Calculated properties

PBEsol on r2SCAN+rVV10 geometries gives Ba-substituted rocksalt SrO (1 Ba_Sr per 16-f.u. cell) (Im3̄m at zero stress, pc axes ordered a ≤ b ≤ c) (remark: not checked against measurements) an avg. O Born effective charge (BEC, aa component) of -2.47 e, a mean O BEC along b of -2.47 e and an average c-axis Born charge of oxygen of -2.47 e.